Calculated properties

Q: What does r2SCAN+rVV10 give for Ba3MgSn3 (space group C2/m)?
A: The formation energy per atom is -0.77 eV per atom.

Q: What does r2SCAN give for Cu4Te3Se (space group Pmn21)?
A: The volume is 23.5 Å3/atom.

Task: estimate the r2SCAN result for the (001) facet of Zn2Ni9O13 (space group C2/m).
Answer: H adsorption energy (r2SCAN) -1.95 eV, S adsorption energy (r2SCAN) -0.11 eV and E_ads(H) − E_ads(S) (r2SCAN) -1.84 eV

Task: estimate the r2SCAN+rVV10 result for the B interstitial (B_i) in ordered In0.875Al0.125P (space group F-43m).
Answer: volume change on inserting one B atom 26.4 Å³ and total magnetic moment of the cell with one extra B atom relative to the pristine cell 0.83 Bohr magnetons

Task: estimate the r2SCAN result for Sc5C (space group R-3m).
Answer: formation energy per atom -0.25 eV per atom

Q: What does r2SCAN give for MnCu47Sn16 (space group Cm)?
A: The formation energy per atom is 0.03 eV per atom.

Q: What does r2SCANh give for Cu8InGa7O16 (space group C2/m)?
A: The net magnetic moment μ is 0.00 Bohr magnetons per atom.

Task: estimate the r2SCAN+U result for MgVO3 (space group Cmcm).
Answer: formation energy per atom -2.75 eV per atom